Compound, Symmetry, Case, Functional, Remark, Result
aqueous cleavage of the Al-N bond of Al(OH)2(H2O)-NHAl(OH)2(H2O) (a cluster model of AlN) by NH2OH (by its O), -, "explicit solvation by 3 further H2O, 1 mol dm⁻³ etchant, mechanism in which the metal first coordinates the new ligand", LC-ωPBE-D3(BJ)/SMD//B3LYP-D4, "this method missed its lab check; the metal has fewer neighbors than in many solids, so may react far more easily than its film; the metal may hold too few waters; ωB97M-V's barriers on metals are below measured ones; forms with a further bridge, which can be much lower, were left out", "Gibbs energy barrier at 25 °C (largest rise from the reactants or any minimum reached first) 61.9 kJ/mol; log10 of the Eyring rate per bond in s⁻¹ (25 °C, 1 mol/L of etchant) 2.0"
Hf(N(CH3)2)(NH)(ads) on HfN(100) terminated by a mixed Hf/N layer, -, -, r2SCAN+rVV10//rev-vdW-DF2, the same calculation in rev-vdW-DF2 missed its lab check; the program warned about an electronic state, "formation energy (against Hf(s), CH4(g), NH3(g) and H2(g)) -0.60 eV"
a-SiO2 with a low mass density, -, "one Xe atom, static geometry at the minimum-energy site of one simulation cell, centre 3.7 Å from the closest atom of the guest-free glass, closest contact Xe···O = 3.71 Å", r2SCAN+rVV10, the glass is a bond-switching model, harmonic wavenumber of the guest with the glass held still (highest mode) 30 cm-1; harmonic wavenumber of the guest with the glass held still (2nd highest mode) 20 cm-1
non-crystalline In-Zn oxide of metal composition In:Zn = 1:5, -, "Zn atom (neighbours O at 1.92, 1.93, 1.93 and 1.99 Å; nearest metal Zn at 3.12 Å; 2.47 Å from the defect) at interstitial H (charge +1; as a hydroxyl; nearest metals Zn at 2.5 Å, Zn at 2.5 Å, Zn at 2.5 Å, Zn at 2.6 Å and Zn at 2.7 Å)", HSE06 on r2SCAN geometries, such values missed their lab check; a learned potential made the glass, quadrupole coupling C_Q of ⁶⁷Zn -12.1 MHz; field-gradient asymmetry η 0.54
YAG (yttrium aluminum garnet), -, "zirconium dopant on an yttrium site, chemical potentials referenced to the elemental phases", DFT-HSE06, a hybrid suits this metal reservoir poorly; not checked against measurements, formation energy with Fermi level in mid gap 0.41 eV; most stable charge with Fermi level in mid gap 1 e; formation energy with Fermi level at valence band top (charge +1) -2.74 eV; formation energy with Fermi level at valence band top (charge 0) 2.21 eV; formation energy with Fermi level at valence band top (charge -1) 8.45 eV
gaseous Mg(OH), -, name: hydroxomagnesium, ωB97X-D3(BJ), -, Hirshfeld charge on the Mg atom 0.40 e; Hirshfeld charge on the hydroxo ligand -0.40 e; Hirshfeld spin population on the Mg atom 0.97; Hirshfeld spin population on the hydroxo ligand 0.03
substitutional F at the O site in low-density amorphous InGaZnO4 (ρ = 5.53 g/cm³), -, "charge -1, as a fluoride ion, with two electrons trapped near it, with F bonded to Ga at 1.89 Å, Zn at 2.08 Å", DFT-r2SCAN, a learned potential made the glass, "highest harmonic wavenumber of the defect's atoms, with the host held 440 cm-1; Bader charge of that F -0.81 e"
hexagonal beryllia, P6_3mc, "I2 stacking fault on (0001), 3% tensile strain normal to the plane, including the work done against the constant normal stress", LDA on r2SCAN geometries, not checked against measurements, fault energy 55.6 mJ/m²
β-silicon nitride, -, "interstitial silver atom, spin magnetic moments of 1 and 0 μB in charge states 0 and -1, respectively", HISS, this method missed its lab check, transition level above valence band (0/-1) 5.44 eV; transition level below conduction band (0/-1) 1.18 eV
clean Cu(100), -, "ordered monolayer of the carboxylic acid C12H24O2 (R-COOH → RCOO* + ½ H2, R = undecyl)", rev-vdW-DF2, "not checked against measurements; a small difference, which magnifies errors", "reaction energy per added molecule (on going from 3.94 to 4.51 per nm², negative if favourable) -1.8 eV; reaction energy per added molecule (on going from 4.51 to 5.26 per nm², negative if favourable) -1.8 eV"
CH3C(CH2)CH2* on W(110), -, -, RPBE//rev-vdW-DF2, the same calculation in rev-vdW-DF2 missed its lab check, formation energy (against CH4(g) and H2(g)) 3.02 eV
Si3Ge (P-4m2) with B on 6.25% of the Ge sites (7.5×10²⁰ cm⁻³), -, "ordered alloy, periodic array of neutral dopants, at the undoped r2SCAN lattice, no spin-orbit coupling", LAK on r2SCAN geometries, not checked against measurements, shift of the valence band edge on doping (aligned at the host's cores) 0.067 eV; spectral weight kept by the valence band edge 99 %; share of the valence band edge on B 2.0 %; shift of the conduction band edge on doping (aligned at the host's cores) 0.077 eV; spectral weight kept by the conduction band edge 95 %; share of the conduction band edge on B 0.6 %
"single Au atom on bicrystalline freestanding monolayer h-BN, 21.8° tilt boundary, 5-7 ring structure with B-B bonds", -, "initial adsorption site, atom arriving from below", r2SCAN+rVV10, this method missed its lab check, height above the sheet's mid-plane -2.20 Å
"F-exchanged OH,H-co-terminated Si(100)-(2×1) (one OH and one H per dimer, every OH on the same side of the row) with 2.5 OH per nm² converted to F", -, 1.18 nm² slab cell, HSE06//r2SCAN+rVV10, r2SCAN+rVV10 missed its lab check on level shifts, highest occupied level of the slab's upper half (relative to vacuum) -5.94 eV; lowest unoccupied level of the slab's upper half (relative to vacuum) -4.17 eV
the reactant complex of the gas-phase ligand exchange RuOF4 + AlH3 → RuH(O)F3 + AlH2F, -, singlet, ωB97X-D3(BJ), -, Ru-F distance (bond that the reaction breaks) 1.92 Å; Ru-F Mayer bond order (bond that the reaction breaks) 0.58; Al-H distance (bond that the reaction breaks) 1.61 Å; Al-H Mayer bond order (bond that the reaction breaks) 0.87; Ru-H distance (bond that the reaction forms) 2.88 Å; Ru-H Mayer bond order (bond that the reaction forms) 0.08
electron-impact fragmentation of IrO2(OH) gas into the positive ion IrO2⁺ and the negative ion OH⁻, -, -, PBE0-D3(BJ)//ωB97X-D3(BJ), not checked against measurements, thermochemical threshold energy at 0 K 12.53 eV
non-crystalline In-Ga oxide of metal composition In:Ga = 1:2, -, "Ga atom (bonded to 5 O; to 6 O without the defect; 3.82 Å from the defect) at an O vacancy (charge +2; the missing O was bonded to 1 In and 2 Ga; nearest metals In at 1.9 Å, Ga at 2.0 Å, Ga at 2.1 Å, In at 3.3 Å and In at 3.4 Å)", DFT-r2SCAN, such values missed their lab check; a learned potential made the glass; includes a lasting rearrangement of the glass, quadrupole coupling C_Q of ⁷¹Ga -20.6 MHz; field-gradient asymmetry η 0.87
amorphous In-Ga-Zn oxide (In:Ga:Zn = 2:1:2), -, "O atom (bonded to 1 In and 3 Zn; 2.84 Å from the defect) at interstitial H (charge -1; as a hydroxyl; nearest metals In at 2.6 Å, In at 2.6 Å, Zn at 2.7 Å, Zn at 2.8 Å and Zn at 3.0 Å)", DFT-r2SCAN, "not checked against measurements; a learned potential made the glass; it may ionize in a larger cell; metals trap two of the electrons, and in HSE06 such forms are almost never as stable as charge +1; includes a lasting rearrangement of the glass; without the cell's charged background, about 0.2 eV higher per unit of positive charge; with the core hole its sign may differ", initial-state O 1s binding-energy shift (relative to its element's mean in the defect-free film) 0.04 eV; initial-state O 1s binding-energy shift (relative to the same atom without the defect) 0.14 eV
non-crystalline Ga-Zn oxide of metal composition Ga:Zn = 5:1, -, "Ga atom (bonded to 5 O; 3.60 Å from the defect) at an O vacancy (charge 0; the missing O was bonded to 3 Ga; nearest metals Ga at 1.4 Å, Ga at 1.5 Å, Ga at 2.1 Å, Ga at 3.2 Å and Ga at 3.3 Å)", LAK on r2SCAN geometries, such values missed their lab check; a learned potential made the glass, quadrupole coupling C_Q of ⁷¹Ga -9.9 MHz
"Y/F co-substituted polar orthorhombic HfO2, Y at 12.5% of the cation sublattice and F at 6.25% of the anion sublattice", -, "zero pressure, single Hf28Y4O60F4 SQS realization, uniform (no nucleation or domain walls) switching through the tetragonal phase", r2SCAN+rVV10, not checked against measurements, "switching barrier 84.2 meV per formula unit; energy of the reversed state relative to the start, with the dopants left in place 27.7 meV per formula unit; spontaneous polarization (half the charge switched along c) 47.9 μC/cm²"
zinc-blende boron nitride, -, "boron self-interstitial, charge 0, spin 1/2, about C2v symmetry, nucleus: B with 4 N at 1.54 to 1.58 Å, 2.43 Å from the atom with the most spin, mean of 2 alike", DD-PBE0 on HSE06 geometries, -, isotropic ¹¹B hyperfine coupling a 3.54 MHz; axial ¹¹B hyperfine coupling b (A∥ = a + 2b) 1.06 MHz; quadrupole coupling eQVzz/h of ¹¹B -0.25 MHz; net spin on the atom (in its Voronoi cell) 0.001 electrons
alpha-aluminium oxide, R-3c, "nitrogen-vacancy pair (N_O–V_O), charge -1, C1 symmetry, local vibrational mode: the only one", DFT-r2SCAN, -, share of the mode's kinetic energy (on the defect's N) 0.74; share of the mode's kinetic energy (on an Al 1.82 Å from the defect's N) 0.07; share of the mode's kinetic energy (on an Al 1.84 Å from the defect's N) 0.03; angle of the motion from the c axis (for the defect's N) 46 degrees
gaseous ZnCl(NiPr2), -, name: chloro(diisopropylamido)zinc, ωB97M-V without VV10//ωB97X-D3(BJ), not checked against measurements, mean static electronic polarizability 18.1 Å³
aqueous [Ba(C2H4O7P2)(H2O)6]²⁻ ion, -, "distorted capped square antiprismatic, singlet, ligand bound by 3 phosphoryl O, protonated at alcohol O; ligand, in any protonation state: 1-hydroxyethane-1,1-diphosphonate", ωB97M-V/SMD//B3LYP-D4 with no outer waters, -, "intrinsic atomic orbital charge on Ba 1.81 e; intrinsic atomic orbital charge on the 1-hydroxyethane-1,1-diphosphonate ligand -3.69 e; mean intrinsic atomic orbital charge per water ligand -0.02 e; intrinsic atomic orbital charge on the most positive H 0.424 e"